According to DFT-r2SCAN, ZnScCrS4 (space group Imma) has an electron mass (along b) of 0.38 m_e, an electron mass (along a) of 0.48 m_e and an electron mass (along c) of 0.85 m_e. According to DFT-r2SCAN, SSn2Ti6 (space group P-62m, No. 189) has a plasma frequency of 2.43 eV, a rms Fermi velocity of 2.25 ×10⁵ m/s, a resistivity times mean free path of 20.2 ×10⁻¹⁶ Ω m², a lowest plasma frequency of 1.63 eV, a highest plasma frequency of 3.53 eV and a resistivity times mean free path along best axis of 10.1 ×10⁻¹⁶ Ω m². At the DFT-r2SCAN level, Al3CaCu (space group I4mm, No. 107) shows an absorption of a small sphere in water (400 to 700 nm) of 13 μm²/μm³ and an absorption of a small sphere in water (700 to 1350 nm) of 7.0 μm²/μm³. According to DFT-r2SCAN, AlCrIrV (space group F-43m, No. 216) has an absorption of a small sphere in water (400 to 700 nm) of 7.3 μm²/μm³ and an absorption of a small sphere in water (700 to 1350 nm) of 4.4 μm²/μm³. At the DFT-r2SCAN level, Ge3RhY (space group Pmn21, No. 31) shows a formation energy of -0.62 eV/atom. According to r²SCAN shifted to the HSE06 gap, CaGdCuS3 (space group Cmcm) has a refractive index at long wavelengths of 2.48, an electronic permittivity of 6.17, a refractive index at 589 nm of 2.65, a birefringence at long wavelengths of 0.081, a birefringence at 589 nm of 0.088 and an onset of direct absorption at 1 per μm of 2.73 eV. At the DFT-r2SCAN level, CaCu2O4 (space group I41/a, No. 88) shows a shear modulus of 59.9 GPa, a Young's modulus of 156 GPa, a Poisson ratio of 0.30, a density of 5.02 g/cm³, a hydrostatic bulk modulus of 125 GPa and a universal anisotropy index of 1.3. At the r²SCAN+U level, B2CoO16S4 (space group P21/c, No. 14) shows a quadrupole coupling size (B) of 0.467 MHz and a highest NQR line (B) of 0.246 MHz. At the r²SCAN+U level, Y2MgNiO6 (space group P21/c) shows a hole mass (at 5° from the normal to the ab plane) of 1.4 m_e, a hole mass (along b) of 7.0 m_e and a hole mass (at 5° from a) of 8.8 m_e. According to r²SCAN+rVV10, InLa4Sb2 (space group I-42d, No. 122) has a field gradient Vzz (La) of -6.13 ×10²¹ V/m², a field gradient's asymmetry (La) of 0.29, a quadrupole coupling size (La) of 30.5 MHz, a highest NQR line (La) of 6.48 MHz, a field gradient Vzz (In) of -0.18 ×10²¹ V/m² and a field gradient's asymmetry (In) of 0.00. According to DFT-r2SCAN, La2Rh2Ge (space group C2/c) has a states at the Fermi level per eV per atom of its element (La 5d) of 0.70, a states at the Fermi level per eV per atom of its element (La 4f) of 0.084, a states at the Fermi level per eV per atom of its element (Rh 4d) of 0.46, a states at the Fermi level per eV per atom of its element (Ge 4s) of 0.037 and a states at the Fermi level per eV per atom of its element (Ge 4p) of 0.53. According to DFT-r2SCAN, CaGe2Ni2Sc (space group P-3m1, No. 164) has an absorption of a small sphere in water (400 to 700 nm) of 17 μm²/μm³ and an absorption of a small sphere in water (700 to 1350 nm) of 8.9 μm²/μm³. According to r²SCAN shifted to the HSE06 gap, Hf2O12P2Se (space group Cc, No. 9) has an onset of direct absorption at 1 per μm of 5.80 eV, a theoretical onset above band gap of 0.24 eV, an onset of direct absorption at 10 per μm of 7.18 eV, a direct absorption at 589 nm of 0.00 per μm and an efficiency of an ideal solar cell 0.5 μm thick by direct absorption of 0.0 %. At the r²SCAN+rVV10 level, Ag2CaGeSe4 (space group Pmn21, No. 31) shows a distance to the next valence band of 0.00 eV. At the DFT-r2SCAN level, AlRuZn2 (space group Immm, No. 71) shows an interband ε2 (3 eV) of 11 and an interband ε2 (5 eV) of 14. At the DFT-r2SCAN level, CoPt3 (space group P4/mmm) shows an interband ε2 (3 eV) of 13 and an interband ε2 (5 eV) of 5.6. At the r²SCAN+rVV10 level, CeNa5S4 (space group Immm, No. 71) shows an energy above hull of 51 meV/atom, a cohesive energy of 3.77 eV/atom and a density of 2.58 g/cm³. At the DFT-r2SCAN level, CuScSi (space group P63mc, No. 186) shows a permittivity at 633 nm (ε1) of 6.7 and a permittivity at 633 nm (ε2) of 41. According to DFT-r2SCAN, Ba2Pd4AgGa3 (space group P-4m2) has a field gradient Vzz (Ba) of 1.65 ×10²¹ V/m², a field gradient's asymmetry (Ba) of 0.60, a quadrupole coupling size (Ba) of 9.44 MHz, a highest NQR line (Ba) of 5.00 MHz, a field gradient Vzz (Ag) of 4.47 ×10²¹ V/m² and a field gradient's asymmetry (Ag) of 0.00. According to r²SCAN+rVV10 shifted to the HSE06 gap, TlSc2I6 (space group C2/m) has a refractive index at long wavelengths of 2.37, an electronic permittivity of 5.63, a refractive index at 589 nm of 1.99, a birefringence at long wavelengths of 0.376, a birefringence at 589 nm of 0.745 and an onset of direct absorption at 1 per μm of 1.33 eV. At the r²SCAN+rVV10 level, Tl3Sc3PaSe8 (space group R-3m) shows an electron density of states mass of 4.0 m_e, an effective density of conduction states at 300 K of 2e+20 per cm³, a distance to the next conduction band of its spin of 0.00 eV, a hole mass of 45 m_e, a hole density of states mass of 13 m_e and an effective density of valence states at 300 K of 1.1e+21 per cm³. At the DFT-r2SCAN level, CuPbSm (space group P63/mmc, No. 194) shows a wavelength (dip in reflectance) of 450 nm and a reflectance (dip in reflectance) of 37 %. At the DFT-r2SCAN level, FeIr3 (space group Pmmm, No. 47) shows a resistivity times mean free path along worst axis of 13.7 ×10⁻¹⁶ Ω m². According to r²SCAN + SOC, Ce2Cs2S6Sn (space group C2/m, No. 12) has a r2SCAN gap with the coupling of 0.41 eV.